Task: estimate the PBE0-D3(BJ)//ωB97X-D3(BJ) result for gaseous NbF5(NHMe2) (name: (dimethylamine)pentafluoroniobium) (remark: not checked against measurements).
Answer: vertical IP 11.38 eV, adiabatic IE to a weakly bound cationic complex of fragments 8.86 eV, AEA 1.29 eV and VDE (anion) 1.94 eV

Q: What does PBEsol ΔSCF on r2SCAN+rVV10 geometries give for a C atom (bonded to 2 H, C and S) of intact adsorbed EtSH on OH-terminated α-Al2O3(1-102) with terminal and bridging OH densities of 4.1 and 4.1 nm⁻², respectively (surface concentration Γ = 0.82 nm⁻²) (remark: not checked against measurements; at best metastable, as a reacted form is lower)?
A: The ΔEB(C 1s) vs. C bonded to 2 H, C and S in the free CH3CH2SH molecule is -1.22 eV.

Task: estimate the rev-vdW-DF2 on r2SCAN+rVV10 geometries result for a lone N atom on free-standing 2D h-BN with a 6-atom ring vacancy, the pore rim of 6 atoms each carrying one H (at the landing position).
Answer: total spin magnetic moment 1 μB

Q: What does RPBE ΔSCF on r2SCAN+rVV10 geometries give for a surface Co atom (bonded to 9 Co, and to C and N of the adsorbate; 0.1 Å below the adsorbate-free surface's top heavy atom) beside intact adsorbed benzotriazole on bare Co(0001) (coverage 1.19 per nm²) (remark: its lab check passed, but had no case like this; about the mean of a spin-split line)?
A: The ΔEB(Co 2p3/2) relative to the substrate line is -0.24 eV.

Task: estimate the HSE06 result for Nb on Hf's site next to S on O's site in monoclinic HfO2 (P21/c) (charge 0, spin 1/2, on the O site with 3 Hf at a mean 2.08 Å, about C1 symmetry, nucleus: O with 2 Hf at 2.07 to 2.08 Å and 1 Nb at 2.09 Å, 2.09 Å from the atom with the most spin).
Answer: isotropic ¹⁷O HFCC 2.50 MHz, ¹⁷O dipolar hyperfine coupling T (A∥ = a_iso + 2T) -4.23 MHz, atomic spin population (Voronoi partitioning) 0.038 electrons and integrated p spin density inside the atomic PAW sphere 0.009 electrons

Task: estimate the HISS result for Fe incorporated on the Ge sublattice in argutite (germanium dioxide) (M_tot = 3 μ_B at q = +1, M_tot = 2 μ_B at q = 0) (remark: such values missed their lab check).
Answer: classical (Franck-Condon) emission energy for radiative electron capture at charge +1 4.00 eV and vertical optical ionization energy, hole to the valence band, initial charge state +1 1.04 eV

Task: estimate the rev-vdW-DF2 result for CH3O on CH2CHCHCH2-precovered Mo(110) (1.8 CH2CHCHCH2/nm²) (surface cell area 1.12 nm²) (remark: this method missed its lab check on clean surfaces; the layer has a lower arrangement that the search missed).
Answer: formation energy w.r.t. CH4(g) + H2O(g) + H2(g) -0.39 eV and weakening of adsorption relative to the clean surface (positive if weaker) 0.15 eV

Task: estimate the ωB97X-D3(BJ) result for gaseous MoH(C6H6)I(CO)2.
Answer: μ 7.25 D

Q: What does DD-RSH-CAM give for Ge on Bi's site in rhombohedral Bi2Se3 (R-3m)?
A: The d_min(Ge–Se), q = +1 is 2.39 angstrom, the Δr(Ge) from the lattice site, q = +1 is 0.69 angstrom, the d_min(Ge–Se), q = -1 is 2.67 angstrom and the Δr(Ge) from the lattice site, q = -1 is 0.01 angstrom.

Q: What does r2SCAN on HSE06 geometries give for N incorporated on the O sublattice adjacent to N incorporated on the O sublattice in anatase titanium dioxide (I41/amd, No. 141) (charge -1, spin 1/2, about C1 symmetry, nucleus: N with 3 Ti at 1.87 to 1.92 Å, part of the defect, 2.7 Å from the atom with the most spin) (remark: this charge is never the stable one; in a test radical the isotropic part was over 25% off the all-electron value)?
A: The isotropic hyperfine parameter A_iso of ¹⁴N is 12.3 MHz and the ¹⁴N anisotropic hyperfine constant b (A∥ = a + 2b) is 5.90 MHz.

Task: estimate the PBEsol result for the band of the symmetric Si-C stretch of CH3 bonded to Si (mixed with the motion of the slab's own bonds; symmetric Si-O stretch of O bonded to two Si; one mode per cell) at the reacting site after the step O-H* + SiMe3(OEt) → O-SiMe2(OEt)* + CH4 on α-cristobalite SiO2(101) slab bearing 4.9 single silanols (≡Si-OH) per square nanometer of surface (cell area 1.6 nm²) (remark: not checked against measurements; the product may have lower forms; less sure, as it couples to atoms that were held; rough, from few k-points).
Answer: in-plane IR intensity per cell (x + y) 14 km/mol

Q: What does TASK on r2SCAN+rVV10 geometries give for a short-circuited Mo(110)/HfO2(001)/Mo(110) capacitor with a polar Pca2_1 film (8 cation planes thick, bcc Mo strained to fit the film, abrupt single-domain model, polarization counted from cubic fluorite, with 1/2 O added for each outermost cation at its top interface, polarized toward the top interface) (remark: the same calculation in HSE06 missed its lab check)?
A: The φBn at the interface where P points from the electrode into the film is 2.29 eV, the φBn at the interface where P points from the film into the electrode is 2.08 eV, the hole Schottky barrier height with polarization pointing away from the interface is 3.53 eV and the p-type Schottky barrier with polarisation pointing towards the interface is 3.74 eV.